crystal  case  method  remark  result
initially clean Si(100)-p(2×2) (asymmetric dimers) with 3.4 HCl/nm² added  recoil ejection of SiCl from the surface, 10.13 eV center-of-mass recoil of SiCl along the outward normal, with its Si atom 1.95 Å below the highest atom and 3 Si-Si bonds to the substrate, cell area 1.18 nm², T = 0 K, one trajectory  r2SCAN molecular dynamics  -  ΔE$_{pot}$(t = 9.46 fs) 0.97 eV; ΔE$_{pot}$(t = 19.58 fs) 2.86 eV; ΔE$_{pot}$(t = 32.64 fs) 4.93 eV; ΔE$_{pot}$(t = 47.73 fs) 6.16 eV; ΔE$_{pot}$(t = 65.33 fs) 6.93 eV; ΔE$_{pot}$(t = 85.13 fs) 7.22 eV
clean W(100)  one impact of a neutral 15 eV He atom, incidence along the surface normal, impact parameter 0.90 Å with respect to first-layer W and 1.31 Å with respect to W at 1.5 Å depth, surface temperature 0 K, depth counted downward from the top host atom  r2SCAN molecular dynamics  one trajectory, not a mean  ΔE$_{pot}$(t = 13.7 fs) 4.83 eV; ΔE$_{pot}$(t = 16.7 fs) 5.52 eV; ΔE$_{pot}$(t = 22.5 fs) 2.63 eV; ΔE$_{pot}$(t = 28.3 fs) 2.05 eV; ΔE$_{pot}$(t = 36 fs) 0.32 eV; ΔE$_{pot}$(t = 41 fs) 0.23 eV